Simulation summary

SiHI(CH3)2 + HI → SiHI2CH3 + CH4 (gas-phase protonolysis) | ωB97M-V//ωB97X-D3(BJ) | Eckart transmission coefficient for the highest-energy transition state at 100 °C 1 | Eckart transmission coefficient for the highest-energy transition state at 200 °C 1 | Eckart transmission coefficient for the highest-energy transition state at 300 °C 1 | Eckart transmission coefficient for the highest-energy transition state at 400 °C 1
In(CH3)3 + H2O2 → In(CH3)2(OOH) + CH4 (gas-phase protonolysis) | ωB97M-V//ωB97X-D3(BJ) | Eckart transmission coefficient for the highest-energy transition state at 100 °C 2.7 | Eckart transmission coefficient for the highest-energy transition state at 200 °C 1.8 | Eckart transmission coefficient for the highest-energy transition state at 300 °C 1.5 | Eckart transmission coefficient for the highest-energy transition state at 400 °C 1.4
the gas-phase oxidative addition MoCl4 + GeH4 → MoH(GeH3)Cl4 | ωB97M-V//ωB97X-D3(BJ) | Eckart tunneling coefficient of the highest-lying TS along the singlet reaction path at 100 °C 1 | Eckart tunneling coefficient of the highest-lying TS along the singlet reaction path at 200 °C 1 | Eckart tunneling coefficient of the highest-lying TS along the singlet reaction path at 300 °C 1 | Eckart tunneling coefficient of the highest-lying TS along the singlet reaction path at 400 °C 1
Sn(NH2)Cl3 + NH3 → Sn(NH2)2Cl2 + HCl (gas-phase protonolysis) | ωB97M-V//ωB97X-D3(BJ) | Eckart transmission coefficient for the highest-energy transition state at 100 °C 1 | Eckart transmission coefficient for the highest-energy transition state at 200 °C 1 | Eckart transmission coefficient for the highest-energy transition state at 300 °C 1 | Eckart transmission coefficient for the highest-energy transition state at 400 °C 1
TaBr2Cl3 + HCl → TaBrCl4 + HBr (gas-phase protonolysis) | ωB97M-V//ωB97X-D3(BJ) | Eckart transmission coefficient for the highest-energy transition state at 100 °C 1.2 | Eckart transmission coefficient for the highest-energy transition state at 200 °C 1.1 | Eckart transmission coefficient for the highest-energy transition state at 300 °C 1.1 | Eckart transmission coefficient for the highest-energy transition state at 400 °C 1.1
abstraction Al(CH3)2Cl(g) + Br(g) → Al(CH2)(CH3)Cl(g) + HBr(g) | ωB97M-V//ωB97X-D3(BJ) | Eckart transmission coefficient for the highest-energy transition state at 100 °C 1 | Eckart transmission coefficient for the highest-energy transition state at 200 °C 1 | Eckart transmission coefficient for the highest-energy transition state at 300 °C 1 | Eckart transmission coefficient for the highest-energy transition state at 400 °C 1
BBr2F + HF → BBrF2 + HBr (gas-phase protonolysis) | ωB97M-V//ωB97X-D3(BJ) | Eckart transmission coefficient for the highest-energy transition state at 100 °C 1.8 | Eckart transmission coefficient for the highest-energy transition state at 200 °C 1.4 | Eckart transmission coefficient for the highest-energy transition state at 300 °C 1.3 | Eckart transmission coefficient for the highest-energy transition state at 400 °C 1.2
TiBr4 + CH3SH → Ti(CH3S)Br3 + HBr (gas-phase protonolysis) | ωB97M-V//ωB97X-D3(BJ) | Eckart transmission coefficient for the highest-energy transition state at 100 °C 1.1 | Eckart transmission coefficient for the highest-energy transition state at 200 °C 1 | Eckart transmission coefficient for the highest-energy transition state at 300 °C 1 | Eckart transmission coefficient for the highest-energy transition state at 400 °C 1
the gas-phase protolysis ZrCl4 + CH3CH(CH3)OH → Zr(CH3CH(CH3)O)Cl3 + HCl | ωB97M-V//ωB97X-D3(BJ) | Eckart transmission coefficient for the highest-energy transition state at 100 °C 1 | Eckart transmission coefficient for the highest-energy transition state at 200 °C 1 | Eckart transmission coefficient for the highest-energy transition state at 300 °C 1 | Eckart transmission coefficient for the highest-energy transition state at 400 °C 1
gas-phase ligand transfer Ir(hfacac)(CO)2 + AlCl3 -> IrCl(CO)2 + Al(hfacac)Cl2, hfac: hexafluoroacetylacetonate | ωB97M-V//ωB97X-D3(BJ) | Eckart transmission coefficient for the highest-energy transition state at 100 °C 1 | Eckart transmission coefficient for the highest-energy transition state at 200 °C 1 | Eckart transmission coefficient for the highest-energy transition state at 300 °C 1 | Eckart transmission coefficient for the highest-energy transition state at 400 °C 1
gas-phase protolysis of the antimony complex Sb(N(CH3)2)3 by CH3OH to give Sb(N(CH3)2)2(CH3O) + HN(CH3)2 | ωB97M-V//ωB97X-D3(BJ) | Eckart transmission coefficient for the highest-energy transition state at 100 °C 1.7 | Eckart transmission coefficient for the highest-energy transition state at 200 °C 1.4 | Eckart transmission coefficient for the highest-energy transition state at 300 °C 1.3 | Eckart transmission coefficient for the highest-energy transition state at 400 °C 1.2
gas-phase ligand transfer Rh(hfacac)(CO)2 + AlH(CH3)2 -> RhH(CO)2 + Al(hfacac)(CH3)2, hfac: hexafluoroacetylacetonate | ωB97M-V//ωB97X-D3(BJ) | Eckart transmission coefficient for the highest-energy transition state at 100 °C 1 | Eckart transmission coefficient for the highest-energy transition state at 200 °C 1 | Eckart transmission coefficient for the highest-energy transition state at 300 °C 1 | Eckart transmission coefficient for the highest-energy transition state at 400 °C 1
gas-phase ligand-exchange reaction GeH3Cl + BH3 → GeH4 + BH2Cl | ωB97M-V//ωB97X-D3(BJ) | Eckart transmission coefficient for the highest-energy transition state at 100 °C 1.1 | Eckart transmission coefficient for the highest-energy transition state at 200 °C 1 | Eckart transmission coefficient for the highest-energy transition state at 300 °C 1 | Eckart transmission coefficient for the highest-energy transition state at 400 °C 1
the gas-phase ligand exchange MoHCp(CO)3 + AlCl3 → MoCpCl(CO)3 + AlHCl2 | ωB97M-V//ωB97X-D3(BJ) | Eckart transmission coefficient for the highest-energy transition state at 100 °C 1 | Eckart transmission coefficient for the highest-energy transition state at 200 °C 1 | Eckart transmission coefficient for the highest-energy transition state at 300 °C 1 | Eckart transmission coefficient for the highest-energy transition state at 400 °C 1
gas-phase ligand-exchange reaction InF3 + SiCl4 → InClF2 + SiCl3F | ωB97M-V//ωB97X-D3(BJ) | Eckart transmission coefficient for the highest-energy transition state at 100 °C 1 | Eckart transmission coefficient for the highest-energy transition state at 200 °C 1 | Eckart transmission coefficient for the highest-energy transition state at 300 °C 1 | Eckart transmission coefficient for the highest-energy transition state at 400 °C 1
gas-phase silylation Ni(CH2CHCH2)Cp + Si2Cl6 → Ni(SiCl3)Cp + SiCl3CH2CHCH2 | ωB97M-V//ωB97X-D3(BJ) | Eckart tunneling correction factor at 100 °C for the highest transition state on the triplet path 1 | Eckart tunneling correction factor at 200 °C for the highest transition state on the triplet path 1 | Eckart tunneling correction factor at 300 °C for the highest transition state on the triplet path 1 | Eckart tunneling correction factor at 400 °C for the highest transition state on the triplet path 1